compound  space group  functional  result
ThFeAsN  P4/nmm  r2SCAN shifted to the HSE06 gap  ordinary refractive index at 589 nm 4.96; RI at 589 nm (along c) 3.77
triclinic K2Mg(SO4)2·2H2O  P-1  r2SCAN shifted to the HSE06 gap  index of refraction at 6° to the a-axis for a wavelength of 589 nm 1.53; index of refraction at 589 nm almost perpendicular to the ab-plane 1.55; refractive index at 589 nm in a direction 28° from the b axis 1.57
BiCd4O(BO3)3  Cm  r2SCAN shifted to the HSE06 gap with spin–orbit coupling  n(589 nm) at 12° from c 2.01; refractive index at 589 nm for light polarized along b 2.03; index of refraction at 22° to the a-axis for a wavelength of 589 nm 2.06
monoclinic cesium strontium cadmium sulfide Cs2SrCd2S4  C2/m  r2SCAN+rVV10 shifted to the HSE06 gap  n(589 nm) at 8° from c 2.14; refractive index at 589 nm for light polarized along b 2.19; principal refractive index at 589 nm (axis close to the bc-plane normal) 2.21
monoclinic barium titanium tantalum oxide Ba3Ti4Ta4O21  C2/c  r2SCAN shifted to the HSE06 gap  refractive index at 589 nm for light polarized along b 2.21; index of refraction at 30° to the a-axis for a wavelength of 589 nm 2.22; n(589 nm) at 30° from c 2.24
monoclinic AsGe2LiO6  C2/c  r2SCAN shifted to the HSE06 gap  refractive index at 589 nm for light polarized along b 1.85; index of refraction at 27° to the a-axis for a wavelength of 589 nm 1.88; n(589 nm) at 43° from c 2.00
rhombohedral mercury zinc oxide HgZnO2  R-3m  r2SCAN shifted to the HSE06 gap  ordinary refractive index at 589 nm 2.33; RI at 589 nm (along c) 2.76
monoclinic potassium lead thorium telluride K2PbTh2Te6  C2/m  r2SCAN+rVV10 shifted to the HSE06 gap  RI (λ = 589 nm, ⊥ ab plane) 2.64; refractive index at 589 nm for light polarized along b 3.10; real part of the refractive index for E ∥ a at 589 nm 3.10